Computed values

Task: estimate the DFT-r2SCAN result for a Ga atom (neighbours O at 1.82, 1.84, 1.89 and 1.91 Å; H at 1.79 Å; nearest metal Ga at 3.05 Å; 1.79 Å from the defect) at interstitial H (charge 0; as H on metal; nearest metals Ga at 1.8 Å, Ga at 2.5 Å, Ga at 2.5 Å, Ga at 2.8 Å and Ga at 3.0 Å) in amorphous Ga₂O₃ (remark: a learned potential made the glass; this method's Ga and In couplings were 30 to 70% too small in two measured radicals; the isotropic part lacks core polarization; this form is never the stable one in HSE06).
Answer: a_iso for ⁶⁹Ga -185 MHz, gallium-69 principal hyperfine value of least magnitude -152 MHz, ⁶⁹Ga hyperfine coupling A_yy (intermediate-magnitude principal value) -198 MHz and ⁶⁹Ga hyperfine tensor eigenvalue of greatest magnitude -204 MHz

Q: What does HSE06 on r2SCAN geometries give for a Ga atom (neighbours O at 1.86, 1.88, 1.94, 1.97 and 2.25 Å; nearest metal Ga at 3.02 Å; 4.72 Å from the defect) at an O vacancy (charge +1; the missing O was bonded to 1 In and 2 Ga; nearest metals Ga at 1.7 Å, In at 1.9 Å, Ga at 2.3 Å, Ga at 3.2 Å and Ga at 3.4 Å) in non-crystalline In-Ga oxide of metal composition In:Ga = 1:5 (remark: not checked against measurements; a learned potential made the glass; this method's Ga and In couplings were 30 to 70% too small in two measured radicals; the isotropic part lacks core polarization; this form is never the stable one in HSE06)?
A: The a_iso for ⁶⁹Ga is 58.3 MHz, the gallium-69 principal hyperfine value of least magnitude is 56.0 MHz, the ⁶⁹Ga hyperfine coupling A_yy (intermediate-magnitude principal value) is 56.2 MHz and the ⁶⁹Ga hyperfine tensor eigenvalue of greatest magnitude is 62.7 MHz.

Task: estimate the HSE06 on r2SCAN geometries result for a Ga atom (neighbours O at 1.81, 1.84 and 1.85 Å; H at 1.59 Å; nearest metal Ga at 3.06 Å; 1.59 Å from the defect) at an O vacancy holding one H (charge 0; as H on metal; the missing O was bonded to 3 Ga and 1 Zn; nearest metals Ga at 1.6 Å, Ga at 1.9 Å, Ga at 2.3 Å, Zn at 2.7 Å and Ga at 3.4 Å) in non-crystalline Ga-Zn oxide of metal composition Ga:Zn = 5:1 (remark: not checked against measurements; a learned potential made the glass; this method's Ga and In couplings were 30 to 70% too small in two measured radicals; the isotropic part lacks core polarization; this form is never the stable one in HSE06).
Answer: a_iso for ⁶⁹Ga 473 MHz, gallium-69 principal hyperfine value of least magnitude 451 MHz, ⁶⁹Ga hyperfine coupling A_yy (intermediate-magnitude principal value) 452 MHz and ⁶⁹Ga hyperfine tensor eigenvalue of greatest magnitude 516 MHz

Q: What does DFT-r2SCAN give for a Ga atom (neighbours O at 1.81, 1.82 and 1.91 Å; nearest metal In at 3.10 Å; 1.69 Å from the defect) with the most spin in its sphere at an O vacancy (charge +1; the missing O was bonded to 2 In and 1 Ga; nearest metals Ga at 1.7 Å, In at 2.0 Å, In at 2.3 Å, Ga at 3.3 Å and Zn at 3.8 Å) in low-density amorphous InGaZnO₄ (4.75 g/cm³) (remark: not checked against measurements; a learned potential made the glass; this method's Ga and In couplings were 30 to 70% too small in two measured radicals; the isotropic part lacks core polarization; this form is never the stable one in HSE06)?
A: The a_iso for ⁶⁹Ga is 932 MHz, the gallium-69 principal hyperfine value of least magnitude is 888 MHz, the ⁶⁹Ga hyperfine coupling A_yy (intermediate-magnitude principal value) is 892 MHz and the ⁶⁹Ga hyperfine tensor eigenvalue of greatest magnitude is 1015 MHz.

Task: estimate the LAK on r2SCAN geometries result for a Ga atom (neighbours O at 1.79, 1.89, 1.89 and 1.89 Å; nearest metal Ga at 2.84 Å; 4.25 Å from the defect) at an O vacancy (charge +1; the missing O was bonded to 3 Ga; nearest metals Ga at 1.8 Å, Ga at 1.9 Å, Ga at 2.7 Å, Ga at 3.4 Å and Zn at 3.4 Å) in non-crystalline Ga-Zn oxide of metal composition Ga:Zn = 2:1 (remark: not checked against measurements; a learned potential made the glass; the isotropic part lacks core polarization; this form is never the stable one in HSE06).
Answer: a_iso for ⁶⁹Ga 86.0 MHz, gallium-69 principal hyperfine value of least magnitude 83.0 MHz, ⁶⁹Ga hyperfine coupling A_yy (intermediate-magnitude principal value) 84.0 MHz and ⁶⁹Ga hyperfine tensor eigenvalue of greatest magnitude 92.0 MHz

Q: What does LAK on r2SCAN geometries give for a Ga atom (neighbours O at 1.86, 1.88 and 1.94 Å; nearest metal Zn at 2.77 Å; 3.88 Å from the defect) with the most spin in its sphere at an O vacancy holding one H (charge 0; as H on metal; the missing O was bonded to 1 Ga and 3 Zn; nearest metals Zn at 2.0 Å, Zn at 2.0 Å, Ga at 2.0 Å, Zn at 2.1 Å and Zn at 3.6 Å) in amorphous Ga-Zn oxide (Ga:Zn = 1:1) (remark: not checked against measurements; a learned potential made the glass; the isotropic part lacks core polarization; this form is never the stable one in HSE06)?
A: The a_iso for ⁶⁹Ga is 2000 MHz, the gallium-69 principal hyperfine value of least magnitude is 1931 MHz, the ⁶⁹Ga hyperfine coupling A_yy (intermediate-magnitude principal value) is 1935 MHz and the ⁶⁹Ga hyperfine tensor eigenvalue of greatest magnitude is 2133 MHz.

Q: What does LAK on r2SCAN geometries give for a Ga atom (neighbours O at 1.83, 1.86, 1.88 and 1.90 Å; nearest metal Zn at 2.94 Å; 4.5 Å from the defect) at an O vacancy (charge +1; the missing O was bonded to 4 Zn; nearest metals Zn at 1.9 Å, Zn at 2.0 Å, Zn at 2.8 Å, Zn at 2.9 Å and Zn at 3.2 Å) in amorphous In-Ga-Zn oxide (In:Ga:Zn = 1:3:6) (remark: not checked against measurements; a learned potential made the glass; the isotropic part lacks core polarization; this form is never the stable one in HSE06)?
A: The a_iso for ⁶⁹Ga is 38.7 MHz, the gallium-69 principal hyperfine value of least magnitude is 37.2 MHz, the ⁶⁹Ga hyperfine coupling A_yy (intermediate-magnitude principal value) is 37.6 MHz and the ⁶⁹Ga hyperfine tensor eigenvalue of greatest magnitude is 41.3 MHz.

Q: What does HSE06 on r2SCAN geometries give for a Ga atom (neighbours O at 1.89, 1.91, 1.91, 1.93 and 2.08 Å; nearest metal Ga at 2.81 Å; 4.93 Å from the defect) at an O vacancy (charge +1; the missing O was bonded to 1 In, 1 Ga and 1 Zn; nearest metals Ga at 1.9 Å, Zn at 2.3 Å, In at 2.5 Å, Ga at 3.2 Å and Zn at 3.2 Å) in amorphous In-Ga-Zn oxide (In:Ga:Zn = 1:2:1) (remark: not checked against measurements; a learned potential made the glass; this method's Ga and In couplings were 30 to 70% too small in two measured radicals; the isotropic part lacks core polarization; this form is never the stable one in HSE06)?
A: The a_iso for ⁶⁹Ga is 84.0 MHz, the gallium-69 principal hyperfine value of least magnitude is 81.0 MHz, the ⁶⁹Ga hyperfine coupling A_yy (intermediate-magnitude principal value) is 81.0 MHz and the ⁶⁹Ga hyperfine tensor eigenvalue of greatest magnitude is 90.0 MHz.